Task: estimate the TASK result for a (010)-oriented BeCuGaSe3 surface (Cm, #8) (5.7 Å film).
Answer: calculated direct band gap 1.534 eV